Simulation summary

At the r²SCAN + SOC level, K3CdBr5 in I4/mcm shows a r2SCAN-calculated gap including spin-orbit effects of 3.30 eV.

According to r²SCAN + SOC, Cs2LiAs in Cmcm has a r2SCAN-calculated gap including spin-orbit effects of 1.38 eV.

At the r²SCAN + SOC level, K2Pt(OH)6 in P-3 shows a r2SCAN-calculated gap including spin-orbit effects of 3.08 eV.

At the r²SCAN + SOC level, LaMoBO6 in P21/c shows a r2SCAN-calculated gap including spin-orbit effects of 4.04 eV.

According to r²SCAN + SOC, FrSbTeO6 in Imma has a r2SCAN-calculated gap including spin-orbit effects of 1.49 eV.

At the r²SCAN + SOC level, Y3Ga5HfO14 in P321 shows a r2SCAN-calculated gap including spin-orbit effects of 4.44 eV.

At the r²SCAN + SOC level, Cs2(SeH)I in P21/m shows a r2SCAN-calculated gap including spin-orbit effects of 3.43 eV.

At the r²SCAN + SOC level, Rb2PtTe2 in Immm shows a r2SCAN-calculated gap including spin-orbit effects of 1.14 eV.

In experiments on HfO2 (monoclinic, P21/c), the band gap is 5.7 eV. According to r²SCAN + SOC, hafnium oxide (HfO2) in Pmn21 has a r2SCAN-calculated gap including spin-orbit effects of 4.29 eV.

According to r²SCAN + SOC, C10H8FeN4O2 in P-1 has a r2SCAN-calculated gap including spin-orbit effects of 1.45 eV.

According to r²SCAN + SOC, SrAgBiF6 in P42nm has a r2SCAN-calculated gap including spin-orbit effects of 3.18 eV.

At the r²SCAN + SOC level, C2H8N2 in P21/c shows a r2SCAN-calculated gap including spin-orbit effects of 4.94 eV.